First-principles data

Within r2SCAN+rVV10, tetragonal molybdenum dinitride (MoN$_2$) (space group I-42d) is found to have a magnetic moment per atom of 0.0 Bohr magnetons per atom.
monoclinic BiRhTe (space group P2$_1$/c) was studied in r2SCAN+rVV10, where its calculated energy gap equals 0.0 eV.